Calculated properties

Mo3Zn2O8 (space group P63mc) by r²SCAN+U => rms displacement at 298 K (Zn, c) 0.068 Å, rms displacement at 298 K (Zn, perpendicular to c) 0.076 Å, rms displacement at 298 K (Mo, c) 0.059 Å, rms displacement at 298 K (Mo, perpendicular to c) 0.053 Å, rms displacement at 298 K (O, c) 0.073 Å, rms displacement at 298 K (O, perpendicular to c) 0.070 Å
TiSrN2 (space group P4/nmm), at 300 K by r2SCAN => median free path (heat carriers) 28 nm, median speed (heat carriers) 3.3 km/s, median lifetime (heat carriers) 9.8 ps
As2TeSe2 (space group R-3m), electrons by HSE06 + SOC => highest power factor over relaxation time (300 K) 15 ×10¹⁰ W/(m K² s), highest power factor over relaxation time (600 K) 44 ×10¹⁰ W/(m K² s), highest power factor over relaxation time (900 K) 84 ×10¹⁰ W/(m K² s)
CaFe3Si4O12 (space group C2) by r²SCAN+U (remark: has imaginary modes) => most imaginary phonon frequency -314 cm-1, highest phonon frequency 1121 cm-1, highest longitudinal phonon frequency at gamma 1101 cm-1
half-Heusler TaCoSn (space group F-43m) by r2SCAN (remark: signs depend on the cell's orientation) => piezoelectric stress coefficient (e14) -1.22 C/m²
NiCuF5 (space group P-1) by r²SCAN+U (remark: has imaginary modes) => most imaginary phonon frequency -47 cm-1
galena (PbS) by r²SCAN + SOC (remark: The undoped crystal's own electrons and holes change the coefficient by 10 μV/K or more up to 10¹⁸ per cm³ at 300 K, up to 10¹⁹ at 600 K and up to 10¹⁹ at 900 K, and the second set's often at heavier doping and lower temperature too. Those values hang on the gap, and on giving electrons and holes the same relaxation time. r2SCAN usually makes a gap too narrow. HSE06 gives these bands a gap of 0.29 eV) => undoped Seebeck coefficient (300 K) 5 μV/K, undoped Seebeck coefficient (600 K) 3 μV/K, undoped Seebeck coefficient (900 K) 3 μV/K
Ga2CaAs2O7 (space group R32), p-type conduction by HSE06 + SOC => Seebeck coefficient at 300 K (doping 1e+18 per cm³) 740 μV/K, Seebeck coefficient at 300 K (doping 1e+19 per cm³) 542 μV/K, Seebeck coefficient at 300 K (doping 1e+20 per cm³) 348 μV/K, Seebeck coefficient at 300 K (doping 1e+21 per cm³) 170 μV/K
ZnCu2SiTeSe3 (space group Cm) by r2SCAN => strongest infrared line 357 cm-1, strongest infrared line's intensity 341 km/mol, total infrared intensity 1421 km/mol, highest polar longitudinal frequency 401 cm-1
V3S4 (space group P63/m) by r2SCAN (remark: In frozen waves, with the same functional and other k-points, the mode nearest to the one at 99 cm⁻¹ lies at 85, so that frequency is doubtful) => percent change of axes for 1 percent of volume (a) 0.36, percent change of axes for 1 percent of volume (c) 0.28
Ag4SrSb2 (space group R-3m), p-type conduction by r²SCAN + SOC (remark: The undoped crystal's own electrons and holes change the coefficient by 10 μV/K or more up to 10²¹ per cm³ at 300 K, up to 10²¹ at 600 K and up to 10²¹ at 900 K, and the second set's often at heavier doping and lower temperature too. Those values, of which some even have their sign reversed, hang on the overlap, and on giving electrons and holes the same relaxation time. r2SCAN can close a real gap. HSE06 gives these bands no gap) => Seebeck coefficient at 900 K (doping 1e+18 per cm³) -28 μV/K, Seebeck coefficient at 900 K (doping 1e+19 per cm³) -28 μV/K, Seebeck coefficient at 900 K (doping 1e+20 per cm³) -26 μV/K, Seebeck coefficient at 900 K (doping 1e+21 per cm³) 5 μV/K
Bi2ErO4I (space group P4/mmm) by r2SCAN => rms displacement at 298 K (Er, c) 0.088 Å, rms displacement at 298 K (Er, perpendicular to c) 0.071 Å, rms displacement at 298 K (Bi, c) 0.077 Å, rms displacement at 298 K (Bi, perpendicular to c) 0.074 Å, rms displacement at 298 K (O, c) 0.095 Å, rms displacement at 298 K (O, perpendicular to c) 0.080 Å
CoHfP (space group Pnma) by r2SCAN => mean phonon frequency (Hf) 142 cm-1, mean phonon frequency (Co) 210 cm-1, mean phonon frequency (P) 350 cm-1
Li2SnS3 (space group C2/c) by r2SCAN => rms displacement along one axis at 298 K (Li) 0.173 Å, rms displacement along one axis at 298 K (Sn) 0.087 Å, rms displacement along one axis at 298 K (S) 0.098 Å
PtGeS3 (space group C2/m), electrons in the conduction band by r²SCAN + SOC => highest power factor over relaxation time (with a coefficient of at least 100 microvolt per K, 300 K) 2.5 ×10¹⁰ W/(m K² s), highest power factor over relaxation time (with a coefficient of at least 100 microvolt per K, 600 K) 7.7 ×10¹⁰ W/(m K² s)
In4CdI6 (space group P4/mnc) by r²SCAN+rVV10 => rms displacement at 298 K (Cd, c) 0.136 Å, rms displacement at 298 K (Cd, perpendicular to c) 0.171 Å, rms displacement at 298 K (In, c) 0.238 Å, rms displacement at 298 K (In, perpendicular to c) 0.215 Å, rms displacement at 298 K (I, c) 0.147 Å, rms displacement at 298 K (I, perpendicular to c) 0.147 Å
Pb2AgBr5 (space group C2/c) by r²SCAN and r²SCAN+rVV10 => electronic permittivity 5.63, ionic permittivity 34.6, refractive index 2.37, birefringence 0.095, reflectance below the gap 0.166, electronic polarisability 33.5 Å³ per formula unit
In5SnSb3Te (space group P1), holes by r²SCAN + SOC (remark: The undoped crystal's own electrons and holes change the coefficient by 10 μV/K or more up to 10¹⁹ per cm³ at 300 K, up to 10¹⁹ at 600 K and up to 10²⁰ at 900 K, and the second set's often at heavier doping and lower temperature too. Those values, of which some even have their sign reversed, hang on the gap, and on giving electrons and holes the same relaxation time. r2SCAN usually makes a gap too narrow. HSE06 gives these bands a gap of 0.12 eV) => Seebeck coefficient at 600 K (doping 1e+18 per cm³) -44 μV/K, Seebeck coefficient at 600 K (doping 1e+19 per cm³) 140 μV/K, Seebeck coefficient at 600 K (doping 1e+20 per cm³) 149 μV/K, Seebeck coefficient at 600 K (doping 1e+21 per cm³) 53 μV/K
RuLu3O7 (space group Amm2) by r2SCAN => nearest neighbours (Ru–O) 1.90 Å, nearest neighbours (Lu–O) 2.16 Å
MnSr2TeO6 (space group I4/m) by r²SCAN+U => bulk modulus 135 GPa
LiBr·H2O (space group Cmcm) by r2SCAN => nearest neighbours (O–H) 0.98 Å, nearest neighbours (Li–O) 2.02 Å, nearest neighbours (H–Br) 2.39 Å
Sn5TeS4 (space group C2/m), p-type conduction by HSE06 + SOC => Seebeck coefficient at 600 K (doping 1e+18 per cm³) 17 μV/K, Seebeck coefficient at 600 K (doping 1e+19 per cm³) 85 μV/K, Seebeck coefficient at 600 K (doping 1e+20 per cm³) 89 μV/K
HfZr2Pd4Sb4 (space group I-42m), holes by r²SCAN + SOC (remark: The undoped crystal's own electrons and holes change the coefficient by 10 μV/K or more up to 10¹⁸ per cm³ at 600 K and up to 10¹⁹ at 900 K, and the second set's often at heavier doping and lower temperature too. Those values hang on the gap, and on giving electrons and holes the same relaxation time. HSE06 gives these bands a gap of 0.77 eV) => Seebeck coefficient at 300 K (doping 1e+18 per cm³) 555 μV/K, Seebeck coefficient at 300 K (doping 1e+19 per cm³) 363 μV/K, Seebeck coefficient at 300 K (doping 1e+20 per cm³) 200 μV/K, Seebeck coefficient at 300 K (doping 1e+21 per cm³) 69 μV/K
RuAlSr2O6 (space group Fm-3m), at 600 K by r2SCAN => lattice thermal conductivity 4.3 W/(m K), isotopically pure lattice thermal conductivity 4.3 W/(m K), lattice thermal conductivity in 100 nm grains 4.0 W/(m K), lattice thermal diffusivity 1.3 mm²/s, isochoric heat capacity 3.38 MJ/(m³ K), heat capacity weighted anharmonic linewidth percent of frequency 4.7
YBaGe4N7 (space group P63mc) by r2SCAN => mean on site force constant (Ba) 79 N/m, mean on site force constant (Y) 224 N/m, mean on site force constant (Ge) 429 N/m, mean on site force constant (N) 282 N/m
2H-CrCuO2, at 300 K by r²SCAN+U => cubic forces at classical thermal displacements percent of harmonic 16, four phonon percent of heat carrying phonons scattering 14, tunnelling percent of conductivity 0.00
Ni4Hf3Sb4 (space group I-42m), electrons in the conduction band by HSE06 + SOC => highest power factor over relaxation time (300 K) 12 ×10¹⁰ W/(m K² s), highest power factor over relaxation time (600 K) 35 ×10¹⁰ W/(m K² s), highest power factor over relaxation time (900 K) 66 ×10¹⁰ W/(m K² s)
In2Bi4S9 (space group P-3c1) by r²SCAN+rVV10 => rms displacement at 298 K (Bi, c) 0.116 Å, rms displacement at 298 K (Bi, perpendicular to c) 0.120 Å, rms displacement at 298 K (In, c) 0.121 Å, rms displacement at 298 K (In, perpendicular to c) 0.113 Å, rms displacement at 298 K (S, c) 0.123 Å, rms displacement at 298 K (S, perpendicular to c) 0.116 Å
TiFeF6 (space group P-1) by r²SCAN+U => highest mode slope -5.1 cm-1/GPa, highest mode Gruneisen parameter -0.10, least Gruneisen parameter of modes from 50 cm-1 -0.1, bulk modulus 12 GPa
CaV(BO3)2 (space group P-1) by r²SCAN+U => isochoric specific heat at 298 K 0.753 J/(g K)
Bi6TeO12 (space group R-3), electrons in the conduction band by HSE06 + SOC => Seebeck coefficient at 300 K (doping 1e+18 per cm³) -629 μV/K, Seebeck coefficient at 300 K (doping 1e+19 per cm³) -431 μV/K, Seebeck coefficient at 300 K (doping 1e+20 per cm³) -233 μV/K, Seebeck coefficient at 300 K (doping 1e+21 per cm³) -55 μV/K
BeLuRbF6 (space group P21/m) by r2SCAN => rms displacement at 298 K (Be, a) 0.087 Å, rms displacement at 298 K (Be, b) 0.086 Å, rms displacement at 298 K (Be, c) 0.086 Å, rms displacement at 298 K (F, a) 0.105 Å, rms displacement at 298 K (F, b) 0.115 Å, rms displacement at 298 K (F, c) 0.113 Å